First-principles data

PBEsol on HSE06 geometries run on 4H-CSi, beryllium atom occupying a silicon lattice site neighboring an aluminum atom occupying a silicon lattice site, 4H polytype, charge 0, spin 1/2, on the hexagonal site of Si and the quasi-cubic site of Si, about Cs symmetry, nucleus: C with 1 Be at 1.74 Å, 2 Si at 1.85 Å and 1 Al at 2.08 Å, 3.05 Å from the atom with the most spin (remark: the ground state is unsure; a mean over unlike nuclei or directions; may be spin-contaminated; rough, as it's sensitive to the k-mesh) finished: isotropic ¹³C hyperfine coupling constant = 4.27 MHz, axial component b of the carbon-13 hyperfine tensor (A∥ = a + 2b) = -3.63 MHz
PBEsol on HSE06 geometries run on monoclinic HfO2 (space group P21/c), lanthanum atom occupying a hafnium lattice site neighboring a carbon atom occupying an oxygen lattice site, charge 0, spin 1/2, on the O site with 4 Hf at a mean 2.20 Å, about C1 symmetry, nucleus: C with 1 O at 1.40 Å, 3 Hf at 2.13 to 2.49 Å and 1 La at 2.56 Å, part of the defect and with the most spin finished: isotropic ¹³C hyperfine coupling constant = 29.4 MHz, axial component b of the carbon-13 hyperfine tensor (A∥ = a + 2b) = 49.2 MHz, spin-up minus spin-down electron count in the atom's Voronoi cell = 0.537 electrons
r²SCAN on HSE06 geometries run on C (space group Fd-3m), nitrogen substitutional neighboring an aluminum substitutional, charge +1, spin 1/2, about Cs symmetry, nucleus: C with 4 C at 1.50 to 1.56 Å, 1.5 Å from the atom with the most spin, mean of 2 alike (remark: probably depends on the cell's size; in a test radical the isotropic part was over 25% off the all-electron value) finished: isotropic ¹³C hyperfine coupling constant = -4.18 MHz, axial component b of the carbon-13 hyperfine tensor (A∥ = a + 2b) = 1.93 MHz
PBEsol on HSE06 geometries run on α-Al2O3 (space group R-3c), magnesium atom occupying an aluminum lattice site neighboring a carbon atom occupying an aluminum lattice site, charge -1, spin 1/2, about C1 symmetry, nucleus: C with 3 O at 1.37 to 1.41 Å, part of the defect and with the most spin finished: isotropic ¹³C hyperfine coupling constant = 475 MHz, axial component b of the carbon-13 hyperfine tensor (A∥ = a + 2b) = 75.8 MHz, spin-up minus spin-down electron count in the atom's Voronoi cell = 0.662 electrons
DD-PBE0 on HSE06 geometries run on wurtzite AlN (space group P63mc), carbon atom occupying a nitrogen lattice site neighboring a beryllium atom occupying an aluminum lattice site, charge +1, spin 1/2, about Cs symmetry, nucleus: C with 1 N at 1.53 Å, 1 Be at 1.85 Å and 3 Al at 1.94 to 2.23 Å, part of the defect and with the most spin (remark: this charge is never the stable one) finished: isotropic ¹³C hyperfine coupling constant = 38.3 MHz, axial component b of the carbon-13 hyperfine tensor (A∥ = a + 2b) = 52.5 MHz, spin-up minus spin-down electron count in the atom's Voronoi cell = 0.561 electrons
PBEsol on HSE06 geometries run on BN (space group F-43m), C on B's site next to a vacancy of B, charge 0, spin 1, about Cs symmetry, nucleus: C with 4 N at 1.40 to 1.53 Å, part of the defect, 4.04 Å from the atom with the most spin finished: isotropic ¹³C hyperfine coupling constant = -0.30 MHz, axial component b of the carbon-13 hyperfine tensor (A∥ = a + 2b) = 0.36 MHz, spin-up minus spin-down electron count in the atom's Voronoi cell = 0.000 electrons